{"formula": "C", "sg": "Fd-3m", "case": "complex formed by interstitial carbon and a substitutional silicon impurity, lowest-energy configuration for each charge state", "xc": "DFT (r2SCAN)", "V_rel (q = 0) [Å³]": 19.6, "min. slope of formation energy vs. (001) biaxial tensile strain across orientational variants of the defect, charge 0 [meV/%]": -1174, "largest (most positive or least negative) strain derivative of the formation energy among defect orientations, (001) biaxial tension, q = 0 [meV/%]": -604, "strain sensitivity of the defect formation energy under [110] uniaxial tensile stress, signed minimum over orientations (q = 0) [meV/%]": -626, "strain sensitivity of the defect formation energy under [110] uniaxial tensile stress, signed maximum over orientations (q = 0) [meV/%]": -276}
{"formula": "Si2N2O", "sg": "Cmc2_1", "case": "sulfur in an interstitial position, lowest-energy state along the hop path", "xc": "DFT-PBEsol", "remark": "not checked against measurements", "trace of the relaxation volume tensor for q = -2, E_F at the VBM [Å³]": 17.8, "relaxation volume in charge state -2 with the Fermi level at the conduction band minimum [Å³]": -3.0}
{"formula": "monoclinic ZrO2", "sg": "P2_1/c", "case": "complex formed by titanium substituting for zirconium and strontium substituting for zirconium, lowest-energy configuration for each charge state", "xc": "DFT (r2SCAN)", "remark": "the pair may not be bound; not checked against measurements", "trace of the relaxation volume tensor for q = -3, E_F at the VBM [Å³]": 15.5, "relaxation volume in charge state -3 with the Fermi level at the conduction band minimum [Å³]": 15.1}
{"formula": "β-Ga2O3", "case": "complex formed by a vacancy on the gallium sublattice and zirconium substituting for gallium, lowest-energy configuration for each charge state", "xc": "DFT (r2SCAN)", "remark": "not checked against measurements", "trace of the relaxation volume tensor for q = -2, E_F at the VBM [Å³]": 9.6, "relaxation volume in charge state -2 with the Fermi level at the conduction band minimum [Å³]": -4.9, "sensitivity of the defect formation energy to biaxial tensile strain in the (001) plane, charge state -2, electron chemical potential at the VBM [meV/%]": -72, "strain derivative of the defect formation energy under uniaxial tension along [100], charge state -2, Fermi level at the VBM [meV/%]": -87}
{"formula": "Nb4N3", "sg": "I4/mmm", "case": "bound B–vacancy pair, with the vacancy on the N site,, lowest in energy of the symmetry-distinct N sites, B–Nb coordination number 6", "xc": "DFT (r2SCAN)", "remark": "rough, from a coarse k-mesh", "trace of the relaxation volume tensor [Å³]": 4.3}
{"formula": "Ta", "sg": "Im-3m", "case": "complex formed by a monovacancy and nitrogen in an interstitial position", "xc": "DFT (r2SCAN)", "point-defect relaxation volume from a 216-site supercell calculation [Å³]": -2.9, "nearest defect atom–Ta distance [Å]": 2.12, "N defect to vacant-site-center distance [Å]": 1.58, "Bader net charge of the nitrogen atom forming the defect [e]": -1.74}
{"formula": "ZrSiO4", "sg": "I41/amd", "case": "F on O's site next to a vacancy of O, in its lowest form at each charge", "xc": "hybrid DFT (HSE06)", "remark": "not checked against measurements", "trace of the relaxation volume tensor for q = +1, E_F at the VBM [Å³]": -2.6, "relaxation volume in charge state +1 with the Fermi level at the conduction band minimum [Å³]": 1.8, "sensitivity of the defect formation energy to biaxial tensile strain in the (001) plane, charge state +1, electron chemical potential at the VBM [meV/%]": 36, "rate of change of the formation energy with uniaxial-stress tensile strain along [100], q = +1, Fermi energy at the valence band edge, lowest value over orientations [meV/%]": -16, "strain coefficient of the formation energy (tension positive) for uniaxial loading along [100] with free lateral relaxation, most positive over orientations, charge +1, Fermi level at E_V [meV/%]": 51}
{"formula": "cubic BAs", "sg": "F-43m", "case": "germanium in an interstitial position, lowest-energy state along the hop path", "xc": "DFT (r2SCAN)", "remark": "not checked against measurements", "V_rel (q = 0) [Å³]": 31.3}
{"formula": "rutile SnO2", "sg": "P4_2/mnm", "case": "ruthenium in an interstitial position, lowest-energy state along the hop path", "xc": "DFT (r2SCAN)", "remark": "a rival form or path lies close; not checked against measurements", "trace of the relaxation volume tensor for q = +2, E_F at the VBM [Å³]": 10.8, "relaxation volume in charge state +2 with the Fermi level at the conduction band minimum [Å³]": 28.0}
{"formula": "ScAl3", "sg": "Pm-3m", "case": "complex formed by a vacancy on the scandium sublattice and hydrogen in an interstitial position, in a hole beside the vacant site", "xc": "DFT (r2SCAN)", "point-defect relaxation volume from a 216-site supercell calculation [Å³]": -5.1, "nearest defect atom–Sc distance [Å]": 2.01, "H defect to vacant-site-center distance [Å]": 2.03, "Bader net charge of the hydrogen atom forming the defect [e]": -1.21}
{"formula": "CoSi2", "sg": "Fm-3m", "case": "complex formed by a vacancy on the cobalt sublattice and titanium in an interstitial position, in a hole beside the vacant site", "xc": "DFT (r2SCAN)", "remark": "probably only metastable against splitting into two defects", "point-defect relaxation volume from a 192-site supercell calculation [Å³]": 9.9, "nearest defect atom–Si distance [Å]": 2.46, "Ti defect to vacant-site-center distance [Å]": 2.69, "Bader net charge of the titanium atom forming the defect [e]": 1.23}
{"formula": "zinc blende GaAs", "sg": "F-43m", "case": "rhodium in an interstitial position, lowest-energy configuration for each charge state", "xc": "DD-r²SCAN", "trace of the relaxation volume tensor for q = -1, E_F at the VBM [Å³]": 11.1, "relaxation volume in charge state -1 with the Fermi level at the conduction band minimum [Å³]": -7.1, "sensitivity of the defect formation energy to biaxial tensile strain in the (001) plane, charge state -1, electron chemical potential at the VBM [meV/%]": -60, "rate of change of the formation energy with uniaxial-stress tensile strain along [110], q = -1, Fermi energy at the valence band edge, lowest value over orientations [meV/%]": -32, "strain coefficient of the formation energy (tension positive) for uniaxial loading along [110] with free lateral relaxation, most positive over orientations, charge -1, Fermi level at E_V [meV/%]": -27}